{"formula": "Mo2PtSe2Te4", "sg": "P-6m2", "xc": "HSE06", "remark": "doubtful: it includes the strain energy of another functional's geometry", "formation energy per atom [eV/atom]": -0.20}
{"formula": "Cs2Hg2Br2I3Cl", "sg": "Pm", "case": "+0.8% uniaxial strain along [001]", "xc": "LDA", "remark": "doubtful", "directional harmonic mean hole mass ⟨1/mh*⟩⁻¹ [m₀]": 1.750}
{"formula": "AuCuPd4Sn4", "sg": "Pm", "case": "+2.4% uniaxial strain along [010]", "xc": "r²SCAN", "average DOS within approximately ±0.2 eV of the Fermi level [states/eV per atom]": 0.327, "strain energy [meV atom⁻¹]": 3.311, "σ (uniaxial, tension positive) [GPa]": 2.332}
{"formula": "AgAlSr", "sg": "P-62m", "xc": "vdW-DF2", "formation energy per atom [eV/atom]": -0.37}
{"formula": "Ba3Cu", "sg": "Cmmm", "case": "on the lattice of Ba3Ni", "xc": "HSE06", "average DOS within approximately ±0.2 eV of the Fermi level [states/eV per atom]": 1.092, "mean carrier speed at the Fermi energy [10⁵ m/s]": 2.602}
{"formula": "Ti2Co6B", "sg": "Fm-3m", "xc": "r²SCAN", "calculated E_gap [eV]": 0.00}
{"formula": "Sc3ZrNi2", "sg": "P4/mmm", "xc": "MACE-MPA-0 (machine-learned potential)", "remark": "without LO-TO splitting", "maximum zone-center phonon frequency (no LO-TO splitting) [1/cm]": 205}
{"formula": "Cu3Ti2", "sg": "I4/mmm", "case": "+2.25% shear strain between [001] and [100]", "xc": "HISS", "magnetic moment [Bohr magnetons per atom]": 0.40}
{"formula": "CN2Nb2W2", "sg": "P1", "xc": "LDA", "average DOS within approximately ±0.4 eV of the Fermi level [states/eV per atom]": 0.348}
{"formula": "CsF6Os", "sg": "R-3m", "case": "-0.5% uniaxial strain along [1-100]", "xc": "SevenNet-l3i5 (machine-learned potential)", "strain energy [meV atom⁻¹]": 0.045, "σ (uniaxial, tension positive) [GPa]": -0.143}
{"formula": "BiCo3", "sg": "I4/mmm", "xc": "PBEsol", "magnetic moment [Bohr magnetons per atom]": 0.64}
{"formula": "Au2Ba2CdMg4Zn", "sg": "P4mm", "xc": "r²SCAN", "volume per atom [Å3/atom]": 26.4}
{"formula": "C4H5N3O2", "sg": "P1", "case": "-2% uniaxial strain along [010]", "xc": "r²SCAN", "calculated lowest direct bandgap [eV]": 2.518}
{"formula": "Zr4NiGaN2", "sg": "P-6m2", "case": "-0.75% biaxial strain in the (0001) plane", "xc": "SOGGA", "average DOS within approximately ±0.2 eV of the Fermi level [states/eV per atom]": 0.655, "strain energy [meV atom⁻¹]": 1.598, "mean in-plane stress (negative in compression) [GPa]": -2.285}
{"formula": "AsMnRh", "sg": "P-62m", "case": "spins parallel", "xc": "r²SCAN", "magnetic moment [Bohr magnetons per atom]": 1.28}
{"formula": "C14H16Ag2N6O8", "sg": "P-1", "case": "at 4 GPa", "xc": "r²SCAN+D3(BJ)", "maximum distance from N to its first-shell neighbors [angstrom]": 1.378, "(V − V0)/V0 [%]": -14.11}
{"formula": "C4H6Cl10Ge4", "sg": "P-1", "case": "+1% uniaxial strain along [010], other dimensions held", "xc": "HSE06+D3", "calculated E_gap [eV]": 5.36}
{"formula": "Co6NbTa", "sg": "Pmm2", "xc": "PBEsol", "average DOS within approximately ±0.2 eV of the Fermi level [states/eV per atom]": 1.259, "spin polarization near the Fermi level [%]": -18.61, "isotropic shear modulus μ (Hill approximation) [GPa]": 109.3, "E_VRH [GPa]": 282.3, "maximum spin magnetic moment on a single atom [μ_B]": 0.622, "νH": 0.291}
{"formula": "FeLiSe2", "sg": "R-3m", "xc": "PBEsol", "magnetic moment [Bohr magnetons per atom]": 0.25}
{"formula": "TaIrCo4", "sg": "F-43m", "case": "+0.75% biaxial strain in the (001) plane", "xc": "HSE06", "calculated E_gap [eV]": 0.00}
{"formula": "N3ScSn2", "sg": "P-3m1", "xc": "RPA@r²SCAN", "formation energy per atom [eV/atom]": -0.18}
{"formula": "O6SnSr2Zr", "sg": "C2/m", "xc": "SevenNet-0 (machine-learned potential)", "B0 [GPa]": 147}
{"formula": "CuPdSr4Zn2", "sg": "P-6m2", "xc": "HSE06+D3(BJ)", "calculated E_gap [eV]": 0.00}
{"formula": "Cd3Zn2S3Te2", "sg": "I-4m2", "xc": "Stillinger-Weber (force field)", "volume per atom [Å3/atom]": 26.1}
{"formula": "NpS2", "sg": "P4/nmm", "xc": "PBEsol+SOC", "calculated E_gap [eV]": 0.00}
{"formula": "C3Ge2Pb5", "sg": "P3m1", "xc": "SCAN", "calculated E_gap [eV]": 0.00}
{"formula": "1T-CCl2Lu2", "xc": "mBEEF", "directional harmonic mean hole mass ⟨1/mh*⟩⁻¹ [m₀]": 1.064}
{"formula": "Tl2SnBr6", "sg": "Fm-3m", "xc": "r²SCAN", "conduction-band effective mass [m₀]": 0.32}
{"formula": "Ag2BaF2SrTe2", "sg": "P4mm", "xc": "PET-MAD-S 1.6 (machine-learned potential)", "formation energy per atom [eV/atom]": -2.20}
{"formula": "CoPtNiSi3", "sg": "Pmm2", "case": "-2.4% uniaxial strain along [100]", "xc": "MVS", "calculated E_gap [eV]": 0.00}
{"formula": "In3Ti4V", "sg": "I4/mmm", "xc": "SG4", "average DOS within approximately ±0.2 eV of the Fermi level [states/eV per atom]": 0.621}
{"formula": "C8O4S2", "sg": "Pnnm", "xc": "r²SCAN+D4", "remark": "doubtful", "conduction-band effective mass [m₀]": 2.69}